Computed values

| crystal | symmetry | case | method | result |
|---|---|---|---|---|
| Hf3RuCu2(1 1 0) surface | P4/mmm | thickness t = 9.1 Å | DFT (r2SCAN) | mean distance to the nearest neighbour 2.666 Å; distance between the film's outermost nuclei 7.032 Å; shortest distance between two atoms 2.632 Å |
| Fe2RhAu(1 0 0) surface | I4/mmm | thickness t = 7.6 Å | DFT-PBEsol | mean distance to the nearest neighbour 2.576 Å; distance between the film's outermost nuclei 5.930 Å; shortest distance between two atoms 2.544 Å |
| CaLaNiCu | Amm2 | (010) surface, 5.9 Å film | DFT (r2SCAN) | mean distance to the nearest neighbour 2.711 Å; distance between the film's outermost nuclei 4.116 Å; shortest distance between two atoms 2.460 Å |
| WMoS3Te | Cm | 2D slab, 1 layer thick | r2SCAN+D3(BJ) | mean distance to the nearest neighbour 2.453 Å; height between the outermost atoms 3.495 Å; lattice constant a 3.256 Å; lattice constant b 5.615 Å |
| CoPd3Ni4 | I4/mmm | (100) surface, 7.4 Å film | DFT (r2SCAN) | mean distance to the nearest neighbour 2.457 Å; distance between the film's outermost nuclei 5.946 Å; shortest distance between two atoms 2.377 Å |
| ScZrP2(11-20) surface | R-3m | thickness t = 7.4 Å | DFT (r2SCAN) | mean distance to the nearest neighbour 2.569 Å; distance between the film's outermost nuclei 5.860 Å; shortest distance between two atoms 2.489 Å |
| Cs2AgAuCl6 | I4/mmm | (100) surface, 10.8 Å film | hybrid DFT (HSE06) | mean distance to the nearest neighbour 2.589 Å; distance between the film's outermost nuclei 10.81 Å; shortest distance between two atoms 2.289 Å |
| Co2AuSn4(10-11) surface | R-3m | thickness t = 10.7 Å | DFT (r2SCAN) | mean distance to the nearest neighbour 2.589 Å; distance between the film's outermost nuclei 9.366 Å; shortest distance between two atoms 2.527 Å |
| FePt2Ni6 | C2/m | (100) surface, 7.7 Å film | DFT (r2SCAN) | mean distance to the nearest neighbour 2.451 Å; distance between the film's outermost nuclei 6.517 Å; shortest distance between two atoms 2.367 Å |
| Sc4Ru2PdGa(11-20) surface | R-3m | thickness t = 4.5 Å | DFT (r2SCAN) | mean distance to the nearest neighbour 2.572 Å; distance between the film's outermost nuclei 2.677 Å; shortest distance between two atoms 2.522 Å |
| Nb6Cr7(10-11) surface | R-3m | thickness t = 12.5 Å | DFT (r2SCAN) | mean distance to the nearest neighbour 2.485 Å; distance between the film's outermost nuclei 11.58 Å; shortest distance between two atoms 2.070 Å |
| In4Sn(1 0 0) surface | P4/nbm | thickness t = 12.9 Å | DFT (r2SCAN) | mean distance to the nearest neighbour 3.028 Å; distance between the film's outermost nuclei 11.91 Å; shortest distance between two atoms 2.973 Å |
| IrNiO4(1 1 0) surface | I41md | thickness t = 8.8 Å | DFT-PBEsol | mean distance to the nearest neighbour 1.883 Å; distance between the film's outermost nuclei 8.486 Å; shortest distance between two atoms 1.851 Å |
| La5CS4 | - | (110) film, about 13 Å thick ({210} on the underlying cubic axes), with Y for the outermost La | DFT-PBEsol | mean distance to the nearest neighbour 2.690 Å; height between the outermost atoms 11.45 Å; distance from a replaced site to the nearest atom of the rest of the film 2.275 Å |
| HfMn2P2(1 0 0) surface | I4/mmm | thickness t = 5.7 Å | DFT (r2SCAN) | mean distance to the nearest neighbour 2.351 Å; distance between the film's outermost nuclei 4.372 Å; shortest distance between two atoms 2.190 Å |
| IrRh | Pmmn | (110) surface, 8.8 Å film | DFT (r2SCAN) | mean distance to the nearest neighbour 2.658 Å; distance between the film's outermost nuclei 6.568 Å; shortest distance between two atoms 2.642 Å |
| CrPd3Cu3 | - | (0001) film, about 11 Å thick (on the ordered crystal's own axes), with V for the outermost Cr | DFT-PBEsol | mean distance to the nearest neighbour 2.527 Å; height between the outermost atoms 8.797 Å; distance from a replaced site to the nearest atom of the rest of the film 2.489 Å |
| MgY2HfO6(0 1 0) surface | P21/c | thickness t = 8.5 Å | hybrid DFT (HSE06) | mean distance to the nearest neighbour 2.058 Å; distance between the film's outermost nuclei 7.354 Å; shortest distance between two atoms 1.936 Å |
| Sr6S5Se | C2/m | (010) surface, 6.4 Å film | hybrid DFT (HSE06) | mean distance to the nearest neighbour 2.973 Å; distance between the film's outermost nuclei 4.197 Å; shortest distance between two atoms 2.934 Å |
| RuPdAs | F-43m | (110) surface, 8.1 Å film | DFT (r2SCAN) | mean distance to the nearest neighbour 2.436 Å; distance between the film's outermost nuclei 6.148 Å; shortest distance between two atoms 2.394 Å |
| Ti3Mo2Al(1 1 0) surface | P4/mmm | thickness t = 9.1 Å | DFT (r2SCAN) | mean distance to the nearest neighbour 2.640 Å; distance between the film's outermost nuclei 7.130 Å; shortest distance between two atoms 2.572 Å |
| D019 Ti3In(10-10) surface | P63/mmc | thickness t = 10.1 Å | DFT (r2SCAN) | mean distance to the nearest neighbour 2.892 Å; distance between the film's outermost nuclei 8.631 Å; shortest distance between two atoms 2.852 Å |
| CaTlBr3 | P21/m | sheet, 1 layer | r2SCAN+rVV10 | mean distance to the nearest neighbour 2.932 Å; height between the outermost atoms 4.197 Å; lattice constant a 4.222 Å; lattice constant b 11.86 Å |
| ZnInNO(1 0 0) surface | Pca21 | thickness t = 11.7 Å | hybrid DFT (HSE06) | mean distance to the nearest neighbour 1.978 Å; distance between the film's outermost nuclei 9.915 Å; shortest distance between two atoms 1.873 Å |